{"formula": "Zn3MoN4", "sg": "Pmn21", "xc": "r2SCAN", "electron DOS mass [mₑ]": 4.02, "minimum directional electron effective mass [mₑ]": 1.37, "largest principal value of the conduction-band effective mass tensor [mₑ]": 2.67, "energy separation to the next conduction band at the CBM [eV]": 0.00, "hole density-of-states effective mass [mₑ]": 1.59, "minimum eigenvalue of the hole effective-mass tensor [mₑ]": 1.44}